TbN (space group Fm-3m) (-0.8% uniaxial strain along [111]) was studied in DFT-PBE, where its net magnetic moment equals 3.03 μB/atom. As measured, unstrained TbN (Fm-3m) has a saturation moment per atom of 3.15 μB (0 K).
Within optB88-vdW, Al2CoMn (space group #123) (ε_biax = +1.2% in the (110) plane) is found to have a net magnetic moment of 0.36 μB/atom.
VMoNb2O8 (space group #6) was studied in revTPSS, where its net magnetic moment equals 0.18 μB/atom.
Within DFT (LDA), Cr4InAuTe8 (space group #216) is found to have a net magnetic moment of 0.84 μB/atom.
Within DFT-PBEsol, B2 HfCo (space group Pm-3m) (remark: not the ground state; doubtful) is found to have a net magnetic moment of 0.36 μB/atom.
Within DFT (r2SCAN), La2VFeO6 (space group P21/c) is found to have a net magnetic moment of 0.30 μB/atom.
AlCo8W3 (space group #160) (keeping the Nb3Co8Al lattice) was studied in DFT-PBE, where its net magnetic moment equals 0.47 μB/atom.
AlTa8TiC6 (space group #187) (uniaxially strained by -3% along [11-20]) was studied in PW91 (remark: doubtful: the cells may differ in a second way, such as a distortion that only some of them made, so their differences needn't come from the stated change), where its net magnetic moment equals 0.04 μB/atom.
Within PBE+U, Mo2Fe2O7 (space group #43) is found to have a net magnetic moment of 0.00 μB/atom.
Ni was studied in DFT (LDA) (remark: doubtful), where its net magnetic moment equals 0.58 μB/atom. When it is measured, the saturation moment per atom is 0.606 μB (fcc, 0 K).
Within SCAN, Sr2HfRuO6 (space group I4/m) is found to have a net magnetic moment of 0.20 μB/atom.
Within LAK, CrAgO2 (space group #12) (ε_biax = -3% in the (100) plane) is found to have a net magnetic moment of 0.00 μB/atom.